First-principles data

r2SCAN on HSE06 geometries run on gallium nitride, Mg–Ca complex (Mg_Ga–Ca_Ga), charge 0, spin 1, about C1 symmetry, nucleus: Ca with 4 N at 2.19 to 2.27 Å, part of the defect, 2.23 Å from the atom with the most spin finished: ⁴³Ca quadrupolar coupling constant CQ = -2.40 MHz, Voronoi atomic spin population ρ = 0.077 electrons